Calculated properties

At the DD-RSH-CAM level, La₄Sc₂O₉ (P3̄m1) shows a calculated E_gap of 5.92 eV.